First-principles data

Boltzmann equation in r²SCAN gives Zn4B6O13 [I-43m] (temperature: 300) an average phonon linewidth-to-frequency ratio at 300 K from the Boltzmann transport equation with r2SCAN of 0.99 %.
r²SCAN+rVV10 predicts that LiHf4S7 [R3m] has a calculated bandgap energy of 0.00 eV.